Crystal & Space group & Case & Method & Theoretical VBM–CBM gap [eV] \\
\hline
VFe5S8 (vanadium iron sulfide) & Pm, #6 & at 5 GPa & LAK & 0.00 \\
ZrNbMn2 intermetallic & I41/amd, #141 & spin polarization neglected & PBEsol & 0.00 \\
Re2MoTe6 (rhenium molybdenum telluride) & C2/m, #12 & - & LDA & 0.00 \\
Cd3SnZnTe5 (cadmium tin zinc telluride) & R3m, #160 & - & HSE06 & 0.00 \\